D019 WCo₃, (20-21) surface plane | DFT-r2SCAN | electron work function 4.9 eV
Zn3Fe2SiS8 (P-4) | DFT-r2SCAN | mean atomic volume 20 Å3/atom